Q: What does r2SCAN + SOC + Boltzmann transport with a constant relaxation time give for Sr3Hg2 in #127 (structure optimized with r2SCAN) (remark: the same calculation in r2SCAN missed its lab check on Hall coefficients for a constant mean free path; a lower, magnetic state may exist; the mean Hall coefficient's sign depends on the scattering that is assumed)?
A: The ordinary weak-field Hall coefficient at 295 K (negative if electron-like) (field along a) is 0.972 ×10⁻¹⁰ m³/C, the ordinary weak-field Hall coefficient at 295 K (negative if electron-like) (field along c) is 1.38 ×10⁻¹⁰ m³/C and the ordinary weak-field Hall coefficient at 295 K (negative if electron-like) (averaged over directions) is 1.11 ×10⁻¹⁰ m³/C.

Task: estimate the HSE06 + Boltzmann transport with a constant mean free path result for CaAg2 in Imma (r2SCAN structure, axes a < b < c) (remark: the same calculation in r2SCAN missed its lab check).
Answer: ordinary weak-field Hall coefficient at 295 K (negative if electron-like) (field along a) -6.92 ×10⁻¹⁰ m³/C, ordinary weak-field Hall coefficient at 295 K (negative if electron-like) (field along b) -2.11 ×10⁻¹⁰ m³/C, ordinary weak-field Hall coefficient at 295 K (negative if electron-like) (field along c) -2.97 ×10⁻¹⁰ m³/C and ordinary weak-field Hall coefficient at 295 K (negative if electron-like) (averaged over directions) -4.00 ×10⁻¹⁰ m³/C

Task: estimate the HSE06 + Boltzmann transport with a constant relaxation time result for NbNiSi in #62 (r²SCAN meta-GGA geometry, axes labelled c, a, b from longest to shortest) (remark: the same calculation in r2SCAN missed its lab check on Hall coefficients for a constant mean free path; a component's sign depends on the scattering that is assumed).
Answer: ordinary weak-field Hall coefficient at 295 K (negative if electron-like) (field along a) -8.37 ×10⁻¹⁰ m³/C, ordinary weak-field Hall coefficient at 295 K (negative if electron-like) (field along b) -2.12 ×10⁻¹⁰ m³/C, ordinary weak-field Hall coefficient at 295 K (negative if electron-like) (field along c) -6.13 ×10⁻¹⁰ m³/C and ordinary weak-field Hall coefficient at 295 K (negative if electron-like) (averaged over directions) -5.54 ×10⁻¹⁰ m³/C

Q: What does LAK + Boltzmann transport with a constant mean free path give for La4Rh3 in I-43d (r2SCAN structure) (remark: the same calculation in r2SCAN missed its lab check)?
A: The ordinary weak-field Hall coefficient at 295 K (negative if electron-like) is -1.83 ×10⁻¹⁰ m³/C.

Q: What does LAK + Boltzmann transport with a constant relaxation time give for Ca3Pd2 in R-3 (r2SCAN structure) (remark: the same calculation in r2SCAN missed its lab check on Hall coefficients for a constant mean free path; a component's sign depends on the scattering that is assumed)?
A: The ordinary weak-field Hall coefficient at 295 K (negative if electron-like) (field along a) is -3.87 ×10⁻¹⁰ m³/C, the ordinary weak-field Hall coefficient at 295 K (negative if electron-like) (field along c) is -11.2 ×10⁻¹⁰ m³/C and the ordinary weak-field Hall coefficient at 295 K (negative if electron-like) (averaged over directions) is -6.32 ×10⁻¹⁰ m³/C.

Q: What does r2SCAN + Boltzmann transport with a constant relaxation time give for LuRhGe in #62 (r²SCAN meta-GGA geometry, axes labelled c, a, b from longest to shortest) (remark: this method missed its lab check on Hall coefficients for a constant mean free path)?
A: The ordinary weak-field Hall coefficient at 295 K (negative if electron-like) (field along a) is 3.47 ×10⁻¹⁰ m³/C, the ordinary weak-field Hall coefficient at 295 K (negative if electron-like) (field along b) is 2.29 ×10⁻¹⁰ m³/C, the ordinary weak-field Hall coefficient at 295 K (negative if electron-like) (field along c) is -3.01 ×10⁻¹⁰ m³/C and the ordinary weak-field Hall coefficient at 295 K (negative if electron-like) (averaged over directions) is 0.916 ×10⁻¹⁰ m³/C.

Task: estimate the PBEsol + Boltzmann transport with a constant relaxation time result for HgIn in #166 (structure optimized with r2SCAN) (remark: the same calculation in r2SCAN missed its lab check on Hall coefficients for a constant mean free path).
Answer: ordinary weak-field Hall coefficient at 295 K (negative if electron-like) (field along a) -0.514 ×10⁻¹⁰ m³/C, ordinary weak-field Hall coefficient at 295 K (negative if electron-like) (field along c) -0.385 ×10⁻¹⁰ m³/C and ordinary weak-field Hall coefficient at 295 K (negative if electron-like) (averaged over directions) -0.471 ×10⁻¹⁰ m³/C

Task: estimate the LAK + Boltzmann transport with a constant relaxation time result for BaSn in Cmcm (r2SCAN structure, axes c < a < b) (remark: the same calculation in r2SCAN missed its lab check on Hall coefficients for a constant mean free path; the mean Hall coefficient's sign depends on the scattering that is assumed; so anisotropic that a polycrystal's value can lie far from the mean).
Answer: ordinary weak-field Hall coefficient at 295 K (negative if electron-like) (field along a) 50.3 ×10⁻¹⁰ m³/C, ordinary weak-field Hall coefficient at 295 K (negative if electron-like) (field along b) 181 ×10⁻¹⁰ m³/C, ordinary weak-field Hall coefficient at 295 K (negative if electron-like) (field along c) 46.9 ×10⁻¹⁰ m³/C and ordinary weak-field Hall coefficient at 295 K (negative if electron-like) (averaged over directions) 92.8 ×10⁻¹⁰ m³/C

Task: estimate the PBEsol + Boltzmann transport with electron-phonon scattering result for Heusler LiAg2In (remark: the same calculation in r2SCAN missed its lab check on Hall coefficients for a constant mean free path).
Answer: ordinary weak-field Hall coefficient at 295 K (negative if electron-like) 0.567 ×10⁻¹⁰ m³/C and phonon-limited Hall mobility at 295 K 8.3 cm²/(V s)

Q: What does PBEsol + Boltzmann transport with electron-phonon scattering give for BaCd in #221 (remark: the same calculation in r2SCAN missed its lab check on Hall coefficients for a constant mean free path)?
A: The ordinary weak-field Hall coefficient at 295 K (negative if electron-like) is 1.14 ×10⁻¹⁰ m³/C and the phonon-limited Hall mobility at 295 K is 5.1 cm²/(V s).

Q: What does r2SCAN + Boltzmann transport with a constant mean free path give for AgAuZn2 in #225 (structure optimized with r2SCAN) (remark: this method missed its lab check)?
A: The ordinary weak-field Hall coefficient at 295 K (negative if electron-like) is 0.517 ×10⁻¹⁰ m³/C.

Q: What does r2SCAN + SOC + Boltzmann transport with a constant mean free path give for SrCu2As2 in #139 (structure optimized with r2SCAN) (remark: the same calculation in r2SCAN missed its lab check)?
A: The ordinary weak-field Hall coefficient at 295 K (negative if electron-like) (field along a) is 5.43 ×10⁻¹⁰ m³/C, the ordinary weak-field Hall coefficient at 295 K (negative if electron-like) (field along c) is 0.293 ×10⁻¹⁰ m³/C and the ordinary weak-field Hall coefficient at 295 K (negative if electron-like) (averaged over directions) is 3.72 ×10⁻¹⁰ m³/C.